DFT results

[transition-state theory on rev-vdW-DF2//r2SCAN+rVV10] NiSi(010) (bare, space group Pnma, shortest axis b), tricarbonyl(2,3-dimethylbutadiene)ruthenium adsorbed, slab cell with a surface area of 1.13 nm² (remark: not checked against measurements; a lower, reacted state exists; includes a rearrangement of the surface; the slab has a lower form): molecular desorption activation energy from the local Arrhenius slope at 250 °C = 1.73 eV, log10 k_des (k_des in s⁻¹) for desorption of the intact molecule at 150 °C = 1.0, log10 k_des (k_des in s⁻¹) for desorption of the intact molecule at 250 °C = 5.0, log10 k_des (k_des in s⁻¹) for desorption of the intact molecule at 350 °C = 7.7, log10 k_des (k_des in s⁻¹) for desorption of the intact molecule at 450 °C = 9.6
[transition-state theory on optB88-vdW//r2SCAN+rVV10] methylated amorphous SiO2 as a model for SiOCH, with 2.8 Si–CH3 nm⁻² and 1.4 OH nm⁻², reaction O-H* + Cu(dmap)2 → O-Cu(dmap)* + Hdmap (Cu(dmap)2 = bis(1-dimethylamino-2-propoxo)copper) at a full inhibitor layer of (dimethylamino)trimethylsilane (bound by SiMe3(NMe2) + H* → SiC3H9* + C2H7N; 0.7 per nm²), surface cell area 1.45 nm², p = 10 Pa (remark: not checked against measurements; one patch of a glass that a learned potential made; the slab may have a lower form; with estimated vibrations): log10 of the site-normalised net rate (s⁻¹) at 150 °C, parallel reactions not considered = -0.7, log10 of the site-normalised net rate (s⁻¹) at 250 °C, parallel reactions not considered = 0.2, log10 of the site-normalised net rate (s⁻¹) at 350 °C, parallel reactions not considered = 0.8
[transition-state theory on HSE06-D3(BJ)//r2SCAN+rVV10] a-Al2O3 with an OH site density of 7.2 sites/nm², reaction O-H* + MoO2Cl2 → O-MoO2Cl* + HCl at a full inhibitor layer of octylphosphonic acid (bound by OctPO3H2 → OctPO3H2*; 4.5 per nm²), less one molecule per cell,, surface cell area 1.11 nm², p = 10 Pa (remark: not checked against measurements; from a constrained structure, not a true saddle; one patch of a glass that a learned potential made; the reference layer relaxed to a lower form; the slab has a lower form; the top may be a constrained point on the way into the layer; with estimated vibrations): log10 of the site-normalised net rate (s⁻¹) at 250 °C, parallel reactions not considered = -3.0, log10 of the site-normalised net rate (s⁻¹) at 400 °C, parallel reactions not considered = -2.4, log10 of the site-normalised net rate (s⁻¹) at 550 °C, parallel reactions not considered = -2.0
[rev-vdW-DF2//r2SCAN+rVV10] bare Cu(111) slab, reaction Si(NCO)4 → Si(NCO)3* + NCO* at a full inhibitor layer of aniline (bound by aniline → C6H6N* + ½ H2; 5.4 per nm²), slab cell with a surface area of 1.48 nm² (remark: not checked against measurements; a surface atom is drawn up, over an unknown barrier; from a constrained structure, not a true saddle; its electronic state is in doubt): transition-state level, with the zero of energy at the separated reactants = 2.88 eV, activation barrier relative to the adsorbed state = 3.26 eV, ΔETS, inhibited minus uninhibited surface, each at its best site = 2.29 eV
[r2SCAN+rVV10] surface-chlorinated (-111)-oriented monoclinic HfO2 carrying 2.3 terminally bound and 6.9 bridge-bonded Cl per nm², reaction Cl* + Hf(MeCp)2Me(OMe) → Me* + Hf(MeCp)2Cl(OMe) (Hf(MeCp)2Me(OMe) = methoxo(methyl)bis(methylcyclopentadienyl)hafnium), slab cell with a surface area of 1.31 nm² (remark: not checked against measurements; includes the strain of a crowded layer): adsorbed-product state energy with respect to the isolated reactants = -0.55 eV, E(separated products) − E(separated reactants) = 0.12 eV, energy cost of desorbing the volatile by-product = 0.67 eV
[transition-state theory on r2SCAN+rVV10] Si0.5Ge0.5(100):OH,H with OH on Si and H on Ge in each dimer, alternating sides along the row, reaction Ge-H* + MoCl5 → Ge-MoCl4* + HCl at a full inhibitor layer of (dimethylamino)trimethylsilane (bound by SiMe3(NMe2) + H* → SiC3H9* + C2H7N; 3.3 per nm²), surface cell area 1.22 nm², p = 10 Pa (remark: not checked against measurements; an electron may have moved between the precursor and the surface; from a constrained structure, not a true saddle; one random arrangement of the alloy; with estimated vibrations): log10 of the prefactor of the reaction from the adsorbed state in s⁻¹ at 400 °C = 12.8, log10 of the first-order rate constant for reaction of the adsorbed species, in s⁻¹, at 400 °C = -17.0
[transition-state theory on rev-vdW-DF2//r2SCAN+rVV10] O-terminated TiN(111) with 1 ML O on the sites of the next N layer and H on 1/3 of the O atoms, bis(acetylacetonato)dioxomolybdenum adsorbed, surface cell area 1.62 nm², p = 10 Pa (remark: not checked against measurements; includes a rearrangement of the surface): log10 of the fractional coverage of physisorbed or chemisorbed intact molecules in equilibrium with the gas at 250 °C, not counting reactions = -4.4
[rev-vdW-DF2//r2SCAN+rVV10] bare W(110), reaction Hf(NMe2)4 → Hf(NMe2)3* + NMe2* (Hf(NMe2)4 = tetrakis(dimethylamido)hafnium) at a full inhibitor layer of phenylphosphonic acid (bound by PhPO3H2 → PC6H6O3* + ½ H2; 2.0 per nm²), 1.48 nm² cell (remark: not checked against measurements; from a constrained structure, not a true saddle): transition-state level, with the zero of energy at the separated reactants = 1.55 eV, activation barrier relative to the adsorbed state = 2.38 eV, ΔETS, inhibited minus uninhibited surface, each at its best site = 4.55 eV
[rev-vdW-DF2//r2SCAN+rVV10] amorphous Ta2O5 carrying chemisorbed O-MoO2(acac)* (from MoO2(acac)2 + O-H*, Hacac eliminated), 4.7 OH per nm², H2 adsorbed, slab cell with a surface area of 1.27 nm² (remark: not checked against measurements; one patch of a glass that a learned potential made; the precursor's own reaction is doubtful; the reference surface relaxed to a lower form; the slab has a lower form): adsorption energy for molecular (undissociated) adsorption, negative if favorable = -0.11 eV
[optB88-vdW//r2SCAN+rVV10] Si(100)-(2×1), with one H on each dimer atom, carrying the product of Si-H* + Ru(tmm)(CO)3 → Si-Ru(CO)3(tmm·H)*, H2 adsorbed, slab cell with a surface area of 1.18 nm² (remark: not checked against measurements; the precursor's own reaction is doubtful): adsorption energy for molecular (undissociated) adsorption, negative if favorable = -0.05 eV
[transition-state theory on rev-vdW-DF2//r2SCAN+rVV10] clean c-TaN(100), distorted, reaction MoCl5 → MoCl4* + Cl*, surface cell area 1.54 nm², p = 10 Pa (remark: this method missed its lab check on sticking probabilities; from a constrained structure, not a true saddle; includes a rearrangement of the surface; its electronic state is in doubt; the ideal slab's distortion is peculiar to this cell; with estimated vibrations): Arrhenius activation energy at 250 °C, relative to the adsorbed state = 0.52 eV, log10 of the first-order rate constant for reaction of the adsorbed species, in s⁻¹, at 250 °C = 7.6
[transition-state theory on HSE06-D3(BJ)//r2SCAN+rVV10] amorphous Si3N4 with 4.3 NH2 and 4.3 NH per nm², carrying the product of RuCpEt(CO)2 → RuC9H10O2* (with new covalent bonds), H2 adsorbed, slab cell with a surface area of 1.16 nm² (remark: not checked against measurements; one patch of a glass that a learned potential made; the reference surface relaxed to a lower form; the slab has a lower form): log10 k_des (k_des in s⁻¹) for desorption of the intact molecule at 150 °C = 12.8, log10 k_des (k_des in s⁻¹) for desorption of the intact molecule at 250 °C = 12.9, log10 k_des (k_des in s⁻¹) for desorption of the intact molecule at 350 °C = 12.9, log10 k_des (k_des in s⁻¹) for desorption of the intact molecule at 450 °C = 12.9
[optB88-vdW//r2SCAN+rVV10] bare Mo(110) slab, reaction MoCl5 → MoCl4* + Cl* at a full inhibitor layer of benzoic acid (bound by PhCOOH → C7H5O2* + ½ H2; 2.0 per nm²), slab cell with a surface area of 1.54 nm² (remark: not checked against measurements): adsorbed-product state energy with respect to the isolated reactants = -1.66 eV
[r2SCAN+rVV10] bare Ru(0001) slab, reaction Ru(tmm)(CO)3 → Ru(tmm)(CO)3* (between the inhibitors; Ru(tmm)(CO)3 = tricarbonyl(trimethylenemethane)ruthenium) at a full inhibitor layer of (dimethylamino)dimethyl(octyl)silane (bound by SiMe2(nOct)(NMe2) → SiC12H28N* + ½ H2; 1.9 per nm²), less one molecule per cell,, slab cell with a surface area of 1.57 nm² (remark: not checked against measurements; the reference layer relaxed to a lower form): adsorbed-product state energy with respect to the isolated reactants = -3.35 eV
[transition-state theory on rev-vdW-DF2//r2SCAN+rVV10 (no better than guessing on published processes)] bare Cu(111) versus bare a-HfO2, initial uptake of methoxo(methyl)bis(methylcyclopentadienyl)hafnium with no inhibitor, 10 Pa precursor partial pressure (remark: this method missed its lab check on sticking probabilities; first steps on ideal surfaces, not a film's selectivity; one patch of a glass that a learned potential made; the limits are for a further step that takes 1 s or no time; this approach missed its lab check on selectivity; uptake on Cu(111) may be too high; uptake on bare HfO2 may be too high): log10(r_Cu(111) / r_bare HfO2), lower limit, at 150 °C = -11.7, log10(r_Cu(111) / r_bare HfO2), lower limit, at 250 °C = -10.9, log10(r_Cu(111) / r_bare HfO2), lower limit, at 350 °C = -10.3, log10 uptake-rate ratio Cu(111) / bare HfO2, upper limit, at 150 °C = -3.4, log10 uptake-rate ratio Cu(111) / bare HfO2, upper limit, at 250 °C = -4.2, log10 uptake-rate ratio Cu(111) / bare HfO2, upper limit, at 350 °C = -1.9
[r2SCAN+rVV10] fully H-covered 4H-SiC(0001) with one adatom on each top Si site, reaction Si-H* + Ru(PhEt)(Et-chd) → Si-Ru(Et-chd)(PhEt·H)* (Ru(PhEt)(Et-chd) = (1-ethyl-1,4-cyclohexadiene)(ethylbenzene)ruthenium), slab cell with a surface area of 0.98 nm² (remark: this method missed its lab check on barriers; a higher saddle may lie on the way; a lower path may exist; crowded by its periodic images; on the hexagonally stacked one of this polytype's two terraces): activation barrier relative to the adsorbed state = 2.50 eV
[rev-vdW-DF2//r2SCAN+rVV10] bare Pt(111), reaction [C2H3O2]* + MoO2Cl2 → Cl* + [C2H3O2]MoO2Cl* at a full inhibitor layer of acetic acid (bound by AcOH → C2H3O2* + ½ H2; 7.2 per nm²), 1.67 nm² cell (remark: not checked against measurements): transition-state level, with the zero of energy at the separated reactants = 1.21 eV, activation barrier relative to the adsorbed state = 1.73 eV